First-principles data

compound; space group; theory; remark; magnetic moment [μB/atom]
MgNiMn3O8; Pmn21; r²SCAN+U; -; 0.00
B6 O13 Zn4; I-43m, No. 217; r²SCAN+rVV10; -; 0.00
Ca5 Cd1 O6; C2/m, No. 12; r²SCAN; -; 0.00
Si4 Sm2 Tc3; P-1, No. 2; r²SCAN; 4f moments left out; 0.00
B1 Cu1 S1 Se1; I2₁2₁2₁, No. 24; r²SCAN; -; 0.00
Ag3 Cu1 Hg2 Tm4; Amm2, No. 38; r²SCAN; 4f moments left out; 0.00
Cr3 Cs2 Te6; C2/m, No. 12; r²SCAN; the magnetic order is undecided; 0.77
Li2Ca3Zn2P4; C2/m; r²SCAN+rVV10; -; 0.00
Mg2CdZn2Se5; Cmc21; r²SCAN+rVV10; -; 0.00
Pd7 Se4; P2₁2₁2, No. 18; r²SCAN; -; 0.00
F4 Sn1 Zn1; Cmc2₁, No. 36; r²SCANh; -; 0.00
Al3 Cu1 Sb2 Se2; P-4m2, No. 115; r²SCAN; -; 0.00
Ir1 Mn1 Ni2 O8; Cmmm, No. 65; r²SCAN; -; 0.33
Sc2 Se1 Si1; I4₁/amd, No. 141; r²SCAN+rVV10; -; 0.00
Cr1 Mn1 O8 P2; P2₁/m, No. 11; r²SCAN+U; -; 0.00
Au3 Ca4 Sb1; Im-3m, No. 229; r²SCAN+rVV10; -; 0.00